r²SCAN on r²SCAN+rVV10 geometries predicts that a C atom (in C6H19BHfN3O2; bonded to 3 H and N; one of 6 alike) of the adsorbed product of the step B-O-H* + Hf(NMe2)4 → B-O-Hf(NMe2)3* + HNMe2 (earlier: BCl3 binds at O-H and loses Cl as HCl, then H2O replaces the grafted group's Cl with OH, releasing HCl (twice)) on α-cristobalite SiO$_2$(101) slab with single (Q3) silanols at a coverage of 4.9 nm⁻² (θ = 0.61 nm⁻²) (remark: the product may have lower forms) has a ground-state Bader charge of C of 0.39 e, a Bader atomic charge q(C) in the core-hole final state, hole charge counted of -0.72 e, a Bader electrons gained by the adsorbate upon core-hole creation (overestimates the charge transfer) of 0.08 and a highest minus lowest initial-state C 1s core-level shift (CLS) among like atoms of 0.38 eV.